Computed values

Formula  Space group  Functional  Remark  Highest spin magnetic moment among all atomic sites [μ_B]
Fe2AgSbTe4  Ama2  hybrid DFT (HSE06)  not the ground state  3.620